DFT results

According to AM05, Sn₃PbSe₄ (space group Pm3̄m) has a Γ-point frequency of the computational cell's topmost phonon branch of 105.0 cm⁻¹ and a ΔH_mix relative to PbSe (Fm3̄m) and SnSe (Fm3̄m) of 6.109 meV/atom.
According to SevenNet-l3i5 (machine-learned potential), TiCo₅In₂N₂ (space group I4/mmm) has a bulk modulus K of 217 GPa.
According to PBEsol, a (112̄0)-oriented FeCoSi₄ surface (space group R3̄m) (film thickness 3.8 Å) (remark: doubtful) has a DOS within ~0.2 eV of EF of 0.795 states/eV per atom.
According to PBE, Cd₂Hg₃Se₂Te₃ (space group Cm) has a lowest optical phonon frequency at Γ (imaginary shown as negative) of 20.17 cm⁻¹.
According to SevenNet-0 (machine-learned potential), Hf₂CO (space group R3̄m) has an atomic volume of 12.0 Å^3/atom.
According to LDA, a film with its surfaces parallel to the (112̄0) planes of InGaAlAs₃ (around 8 Å in thickness, indices relative to the ordered structure's axes, outermost As exchanged for P) has an E_vac − E_VBM of 5.35 eV.
According to WC, a (100)-oriented In₃Ga₂As₅ surface (space group Imm2) (film thickness 4.2 Å) (remark: doubtful: it includes the strain energy of another functional's geometry) has a surface energy γ of 0.52 J/m2.
According to PBEsol, the (110) surface of CoCuAl2 (space group P4/mmm) (6.1 Å film) has a DOS within ~0.2 eV of EF of 0.660 states/eV per atom.
According to r2SCAN, silicon on a lattice site (Si_C) in cubic diamond (C) (1-in-54 replacement) (remark: doubtful) has an energy of substitution of 4.26 eV.
According to r2SCAN+D3(BJ), the (001) surface of In3GaBi4 (space group I-42m) (4.9 Å film) has an E_vac − EF of 4.75 eV.
At the LDA level, a (110)-oriented Li₂AuGa surface (space group F4̄3m) (film thickness 8.7 Å) shows a calculated bandgap of 0.00 eV.
At the PBE level, rocksalt NaF shows an average electron effective mass of 0.57 mₑ.
At the PBEsol level, a neutral silicon vacancy defect (Vac_Si) in GeSiO₄ (space group P2₁/c) (36-atom cell, μi = μi(pure element)) shows a formation enthalpy of 14.68 eV.
According to PBE, AgBiI₄ (space group Imma) has an atomic volume of 42.4 Å^3/atom.
According to r2SCAN, Sn3Si (space group P1) (remark: doubtful: it includes the strain energy of another functional's geometry) has an enthalpy of formation of 0.21 eV per atom.
At the PBE+D3(BJ) level, WSTe (space group P6₃mc) shows an atomic volume of 20.4 Å^3/atom.